First-principles data

PBE0-D3(BJ)/SMD//B3LYP-D4 with no outer waters gives the reaction [Al(H2O)6]³⁺ + C6H5O3⁻ ⇌ [Al(C6H5O3)(H2O)4]²⁺ + 2 H2O in aqueous solution (ligand, in any protonation state: maltolate) (remark: the same calculation in ωB97M-V/SMD missed its lab check; the method's mean absolute error on like measurements is 8.8 log units) a common logarithm of the equilibrium binding constant at 25 °C of 24.9.

r2SCAN-D4/SMD//B3LYP-D4 with no outer waters gives the solution-phase equilibrium CHO2⁻ + [Ni(H2O)6]²⁺ ⇌ [Ni(CHO2)(H2O)5]⁺ + H2O (solvent: water) (ligand, in any protonation state: formate) (remark: the same calculation in ωB97M-V/SMD missed its lab check; the method's mean absolute error on like measurements is 8.8 log units) a common logarithm of the equilibrium binding constant at 25 °C of 8.2.

ωB97M-V/C-PCM//B3LYP-D4 with no outer waters predicts that the aqueous complexation of [Hg(NH3)(H2O)5]²⁺ by NH3 yielding [Hg(NH3)2(H2O)3]²⁺ + 2 H2O (remark: the same calculation in ωB97M-V/SMD missed its lab check) has a common logarithm of the equilibrium binding constant at 25 °C of 11.0.

DLPNO-CCSD(T)/CBS//B3LYP-D4 plus ωB97M-V/SMD solvation with no outer waters gives the displacement of H2O from neutral [SbF5(H2O)] by F⁻ in water to give the [SbF6]⁻ anion (remark: the same calculation in ωB97M-V/SMD missed its lab check; the method's mean absolute error on like measurements is 9.5 log units) a common logarithm of the equilibrium binding constant at 25 °C of 29.9.

PBE0-D3(BJ)/SMD//B3LYP-D4 with no outer waters predicts that HO2⁻ binding to [Ga(H2O)6]³⁺ in water (giving [Ga(HO2)(H2O)5]²⁺ + H2O) (ligand, in any protonation state: peroxide) (remark: the same calculation in ωB97M-V/SMD missed its lab check; the method's mean absolute error on like measurements is 8.8 log units) has a common logarithm of the equilibrium binding constant at 25 °C of 21.0.

ωB97M-V/SMD//B3LYP-D4 with 12 explicit outer waters predicts that the complexation equilibrium [Zn(H2O)6]²⁺ + C4H4O5²⁻ ⇌ [Zn(C4H4O5)(H2O)5] + H2O in water (ligand, in any protonation state: L-malate) (remark: this method missed its lab check; the method's mean absolute error on like measurements is 1.8 log units) has a common logarithm of the equilibrium binding constant at 25 °C of 7.1 and a standard Gibbs free energy of reaction at 25 °C of -40.3 kJ mol⁻¹.

PBE0-D3(BJ)/SMD//B3LYP-D4 with no outer waters predicts that the aqueous equilibrium [Co(H2O)6]²⁺ + CHN4⁻ ⇌ [Co(CHN4)(H2O)5]⁺ + H2O (ligand, in any protonation state: tetrazolate) (remark: the same calculation in ωB97M-V/SMD missed its lab check; the method's mean absolute error on like measurements is 8.8 log units) has a common logarithm of the equilibrium binding constant at 25 °C of 6.6.

LC-ωPBE-D3(BJ)/SMD//B3LYP-D4 with no outer waters predicts that the aqueous equilibrium [Ni(C3H4N2)(H2O)5]²⁺ + C3H4N2 ⇌ [Ni(C3H4N2)2(H2O)4]²⁺ + H2O (ligand, in any protonation state: pyrazole) (remark: the same calculation in ωB97M-V/SMD missed its lab check; the method's mean absolute error on like measurements is 8.8 log units) has a common logarithm of the equilibrium binding constant at 25 °C of 3.4.

r2SCAN-D4/SMD//B3LYP-D4 with no outer waters gives the aqueous equilibrium [In(H2O)6]³⁺ + C10H12N2O8⁴⁻ ⇌ [In(C10H12N2O8)(H2O)2]⁻ + 4 H2O (ligand, in any protonation state: ethylenediaminetetraacetate) (remark: the same calculation in ωB97M-V/SMD missed its lab check; the method's mean absolute error on like measurements is 8.8 log units) a common logarithm of the equilibrium binding constant at 25 °C of 60.8.

LC-ωPBE-D3(BJ)/SMD//B3LYP-D4 with no outer waters gives the substitution of C3H4N2 for H2O in aqueous [Mn(H2O)6]²⁺ to form [Mn(C3H4N2)(H2O)5]²⁺ (ligand, in any protonation state: imidazole) (remark: the same calculation in ωB97M-V/SMD missed its lab check; the method's mean absolute error on like measurements is 8.8 log units) a common logarithm of the equilibrium binding constant at 25 °C of 2.9.

ωB97M-V/SMD//B3LYP-D4 with no outer waters predicts that the aqueous equilibrium [In(H2O)6]³⁺ + C7H3NO4²⁻ ⇌ [In(C7H3NO4)(H2O)4]⁺ + 2 H2O (ligand, in any protonation state: dipicolinate) (remark: this method missed its lab check; the method's mean absolute error on like measurements is 8.1 log units) has a common logarithm of the equilibrium binding constant at 25 °C of 28.3 and a standard Gibbs free energy of reaction at 25 °C of -161.4 kJ mol⁻¹.

PBE0-D3(BJ)/SMD//B3LYP-D4 with no outer waters predicts that the substitution of C2H7NO for H2O in aqueous [Sn(H2O)5]²⁺ to form [Sn(C2H8NO)(OH)(H2O)3]²⁺ (ligand, in any protonation state: ethanolamine) (remark: the same calculation in ωB97M-V/SMD missed its lab check; the method's mean absolute error on like measurements is 8.8 log units) has a common logarithm of the equilibrium binding constant at 25 °C of 8.4.